First-principles data

## AlP (F-43m) at a substitutional Ge doping level of 7.6×10²⁰ cm⁻³ (Al-site dopant fraction x = 3.12%), neutral dopants in a periodic supercell, undoped r2SCAN lattice parameters, without SOC
TASK on r2SCAN geometries results
remark: not checked against measurements; dopant states pin the Fermi level, so the carrier count is an estimate
share of the conduction band edge on Ge: 3.7 %
spin splitting of the conduction band edge (minority minus majority): 0.036 eV